formula; space group; system; method; remark; result
MnTiO3-II; -; silver replacing manganese (Ag_Mn), sublattice concentration 1/8; DFT-PBEsol; -; "lattice constant a 5.117 Å; lattice constant c 13.83 Å; mean distance from the doped site to its 6 nearest neighbours 2.381 Å; change in volume per atom 0.781 %"
Pt2SSe3; Pm; -; SevenNet-0 (machine-learned potential); doubtful: it includes the strain energy of another functional's geometry; formation energy -0.4 eV per atom
Ti2N2O; Cmc2_1; -; SevenNet-0 (machine-learned potential); -; "shear modulus (Hill average) 24.03 GPa; Young's modulus (Hill average) 60.76 GPa; Poisson's ratio (Hill average) 0.264; longitudinal speed of sound in a polycrystal 5.160 km/s; transverse speed of sound in a polycrystal 2.922 km/s; elastic Debye temperature 380.1 K"
PdSeO3; P2_1/m; -; optB88-vdW; -; hole mass (harmonic mean over directions) 2.096 m_e
HfSn2SSe5; Cm; nanosheet, 1 ML; HSE06@PBE; doubtful; ionization energy 6.4 eV
(100)-oriented TaAsP surface; C2/m; film 8.0 angstroms in thickness; DFT-PBEsol; -; work function 5.0 eV
Na5ReO6; C2/m; neutral sodium vacancy (V_Na) (site 3 of 3), 36-atom supercell, referenced to the pure elements; AM05; doubtful: it includes the strain energy of another functional's geometry; formation energy 3.7 eV
MnCo; P-6m2; -; DFT-PBEsol; -; formation energy 0.0 eV per atom